First-principles data

Crystal	Space group	Case	Theory	Calculated smallest direct gap [eV]
LaLuO2S	P3m1	-0.75% biaxial strain in the (0001) plane	DFT-PBE	2.794